- Zr3O3N2 [Cmcm]: r²SCAN volume 14 Å^3/atom
- PbGe3Se4 [Pmc21]: r2SCAN+rVV10 volume 25 Å^3/atom
- CaCo2As2 [I4/mmm]: r²SCAN volume 16 Å^3/atom
- Ag3PbP7 [P21/m]: r²SCAN volume 21 Å^3/atom